1. NaGdO2 in I41/amd: r2SCAN enthalpy of formation -2.95 eV/atom